DFT results

GGA-PBEsol predicts that AgHg2AlTe4 (I-42m) has a Hill shear modulus of 15.61 GPa, a Hill Young's modulus EH of 42.05 GPa, an elastic stiffness constant C11 of 59.25 GPa, an elastic stiffness constant C12 of 39.17 GPa and an elastic stiffness constant C13 of 39.46 GPa. PET-OMAD-S (machine-learned potential) gives CaAuBi2 (I4/mmm) a Hill shear modulus of 11.79 GPa, a Hill Young's modulus EH of 32.90 GPa, an elastic stiffness constant C11 of 74.39 GPa, an elastic stiffness constant C12 of 41.00 GPa, an elastic stiffness constant C13 of 45.17 GPa and an elastic stiffness constant C33 of 63.05 GPa. MEAM (force field) gives Pt3Cu2 (P-3m1) a Hill shear modulus of 57.66 GPa, a Hill Young's modulus EH of 158.5 GPa, an elastic stiffness constant C11 of 344.3 GPa, an elastic stiffness constant C12 of 193.8 GPa, an elastic stiffness constant C13 of 159.3 GPa and an elastic stiffness constant C33 of 233.1 GPa. PET-OMat-S (machine-learned potential) gives HfTiMnRh (P4mm) a Hill shear modulus of 71.51 GPa, a Hill Young's modulus EH of 188.9 GPa, an elastic stiffness constant C11 of 291.9 GPa, an elastic stiffness constant C12 of 109.7 GPa, an elastic stiffness constant C13 of 116.6 GPa and an elastic stiffness constant C33 of 317.4 GPa. PET-MAD-S 1.6 (machine-learned potential) gives Cs2Ca2H2ClF3 (Fmmm) a Hill shear modulus of 24.47 GPa, a Hill Young's modulus EH of 59.89 GPa, a highest phonon frequency at q = 0 for the cell used in the calculation of 991.0 cm⁻¹, a Hill-averaged Poisson ratio of 0.224, a polycrystalline longitudinal elastic wave velocity vl of 4.467 km/s and a polycrystalline shear wave velocity of 2.666 km/s. GGA-PBEsol predicts that Ga7AlP4As4 (P3m1) has a Hill shear modulus of 46.18 GPa, a Hill Young's modulus EH of 115.4 GPa, an elastic stiffness constant C11 of 144.6 GPa and an elastic stiffness constant C12 of 49.38 GPa. GFN1-xTB (tight binding) gives Ga6P5As (C2) a Hill shear modulus of 37.28 GPa, a Hill Young's modulus EH of 94.38 GPa, a Hill-averaged Poisson ratio of 0.266, a Vickers hardness (empirical model) of 5.629 GPa, a polycrystalline longitudinal elastic wave velocity vl of 5.442 km/s and a polycrystalline shear wave velocity of 3.073 km/s. GFN1-xTB (tight binding) predicts that wurtzite InP has a Hill shear modulus of 24.76 GPa, a Hill Young's modulus EH of 66.22 GPa, an elastic stiffness constant C11 of 101.7 GPa, an elastic stiffness constant C12 of 53.85 GPa, an elastic stiffness constant C13 of 43.28 GPa and an elastic stiffness constant C33 of 126.9 GPa. Measurements on InP (F-43m) find a shear modulus of 34 GPa and a Young's modulus of 89 GPa. EAM (force field) gives Ta3WCo6 (P1) (remark: doubtful: it relaxed to a cell whose proportions differ from the given one's by over 8%) a Hill shear modulus of 69.30 GPa, a Hill Young's modulus EH of 186.9 GPa, a highest phonon frequency at q = 0 for the cell used in the calculation of 324.1 cm⁻¹, an alloy formation enthalpy from the Fdd2 parent compounds Ta2Co3 and W2Co3 of -6.541 meV per atom, a Hill-averaged Poisson ratio of 0.348 and a polycrystalline longitudinal elastic wave velocity vl of 4.702 km/s. PET-MAD-S 1.6 (machine-learned potential) gives Li4MgZnCd2As4 (I-42m) a Hill shear modulus of 37.68 GPa, a Hill Young's modulus EH of 91.33 GPa, a highest phonon frequency at q = 0 for the cell used in the calculation of 364.1 cm⁻¹, an alloy formation enthalpy from the P-4m2 parent compounds Li2MgCdAs2 and Li2ZnCdAs2 of 2.148 meV per atom, a Hill-averaged Poisson ratio of 0.212 and a polycrystalline longitudinal elastic wave velocity vl of 4.748 km/s. SevenNet-l3i5 (machine-learned potential) gives Ti3Zn2Ga (P4/mmm) a Hill shear modulus of 37.56 GPa, a Hill Young's modulus EH of 102.4 GPa, an elastic stiffness constant C11 of 168.8 GPa, an elastic stiffness constant C12 of 89.40 GPa, an elastic stiffness constant C13 of 115.2 GPa and an elastic stiffness constant C33 of 150.7 GPa. GGA-PBEsol predicts that BaPdSeS (P21/m) has a Hill shear modulus of 16.18 GPa, a Hill Young's modulus EH of 42.89 GPa, a highest phonon frequency at q = 0 for the cell used in the calculation of 314.9 cm⁻¹, an alloy formation enthalpy from the Cmcm parent compounds BaPdS2 and BaPdSe2 of 3.395 meV per atom, a Hill-averaged Poisson ratio of 0.326 and a polycrystalline longitudinal elastic wave velocity vl of 3.321 km/s.